r2SCAN shifted to the HSE06 gap predicts that F₈InPaTl₂ (No. 119) has a refractive index extrapolated to infinite wavelength of 1.80, an ε_inf of 3.25, a refractive index n (λ = 589 nm) of 1.86, a birefringence Δn at long wavelengths of 0.008, a double refraction for 589 nm light of 0.014 and an Abbe number (νd) of 17.